Simulation summary

## SrAgAs (P6₃/mmc)
PBE results
calculated density: 5.87 g/cm3
ΔE vs. competing phases: -75 meV per atom
E_coh per atom: 3.17 eV/atom
N(EF): 0.01 per eV per atom

## Tm3In (Pm-3m)
r2SCAN results
calculated density: 9.57 g/cm3
N(EF): 0.879 per eV per atom

## NiPtAl₃ (P3m1)
r2SCAN results
calculated density: 7.52 g/cm3
ΔE vs. competing phases: 13 meV per atom
E_coh per atom: 5.07 eV/atom
N(EF): 0.19 per eV per atom

## Li₂La₂Co₁₅ (R3̄m)
r2SCAN results
calculated density: 7.66 g/cm3
ΔE vs. competing phases: 43 meV per atom
E_coh per atom: 4.28 eV/atom
N(EF): 0.77 per eV per atom

## (ClO₂)ClO₄ (Cc)
r²SCAN+D4 results
calculated density: 2.20 g/cm3
ΔE vs. competing phases: 225 meV per atom

## ordered PbGe₀.₅Si₀.₅O₃ (Pmn2₁)
r2SCAN results
calculated density: 6.19 g/cm3
E_coh per atom: 5.07 eV/atom

## ordered Na₀.₅Li₀.₅BaF₃ (Fm3̄m)
r2SCAN results
calculated density: 5.12 g/cm3
ΔE vs. competing phases: 44 meV per atom
E_coh per atom: 4.90 eV/atom

## NaBi(CO₃)₂ (P4̄2m)
r2SCAN results
calculated density: 3.37 g/cm3
ΔE vs. competing phases: 67 meV per atom
E_coh per atom: 5.07 eV/atom